DFT results

When Pb6S5Se (space group P2/m) is calculated with BLYP (remark: doubtful), the hole mass (harmonic mean over directions) is 0.148 m_e.

When Bi4PO4Cl (space group C2/m) is calculated with WC, the hole mass (harmonic mean over directions) is 0.482 m_e.

We ran DFT (PBE) on a sheet of HfSSe (space group P3m1) (2 layers) and found that its hole mass (harmonic mean over directions) is 0.209 m_e.

When In3AlGa2N6 (space group Cm) is calculated with DFT (r2SCAN), the hole mass (harmonic mean over directions) is 0.358 m_e.

When Mg4SnSi3N8 (space group P3m1) is calculated with DFT (r2SCAN) (remark: doubtful), the hole mass (harmonic mean over directions) is 0.995 m_e.

We ran PBEsol+D3 on MgZn4S4Se (space group R3m) and found that its hole mass (harmonic mean over directions) is 0.574 m_e.

We ran DFT (PBE) on TiPtSi (space group F-43m) and found that its hole mass (harmonic mean over directions) is 0.762 m_e and its highest zone-centre vibration of the computed cell is 355.2 cm⁻¹.

When a 2D sheet of AlCl3 (aluminium chloride) (space group C2/m) (2L) is calculated with r2SCAN+D3(BJ), the hole mass (harmonic mean over directions) is 1.816 m_e.

We ran DFT (PBE) on SnSi3C4 (space group P-43m) and found that its hole mass (harmonic mean over directions) is 0.598 m_e, its shear modulus (Hill average) is 145.9 GPa, its Young's modulus (Hill average) is 347.2 GPa, its highest zone-centre vibration of the computed cell is 772.4 cm⁻¹, its energy of mixing from SiC and SnC in the F-43m structure is 92.87 meV/atom and its Poisson's ratio (Hill average) is 0.190.

When BiSbBr6 (space group C2) is calculated with PBE+D3(BJ), the hole mass (harmonic mean over directions) is 2.070 m_e, the shear modulus (Hill average) is 5.64 GPa, the Young's modulus (Hill average) is 14.48 GPa, the highest zone-centre vibration of the computed cell is 179.7 cm⁻¹, the energy of mixing from BiBr3 and SbBr3 in the C2/m structure is 0.188 meV/atom and the Poisson's ratio (Hill average) is 0.284.

When SnSi2Ge3N8 (space group Pm) is calculated with DFT (r2SCAN), the hole mass (harmonic mean over directions) is 1.442 m_e and the energy of mixing from SnGe5N8 and SnSi5N8 in the Pm structure is -2.761 meV/atom.

We ran DFT (PBEsol) on HfGeSi4N8 (space group I-4) (remark: doubtful) and found that its hole mass (harmonic mean over directions) is 2.198 m_e.